Computed values

compound & space group & case & method & work function [eV] \\
\hline
orthorhombic Al2 Cu1 Ru1(110) surface & No. 67 & t_film = 8.6 Å & GGA-PBEsol & 4.72 \\